Q: What does r2SCAN + transition-state theory with a kT/h prefactor give for a regular near-interface Si–Si bond in SiO2/Si(001) model 3 (1.6 Å into the Si from interface 1, total charge +1, reaction: Si-H-Si → Si-Si + H on a nearby anion) (remark: one path at one site in one model; not checked against measurements)?
A: The log10 of the zero-point-corrected forward rate per second (at 125 °C) is -4.0 and the log10 of the zero-point-corrected forward rate per second (at 400 °C) is 3.1.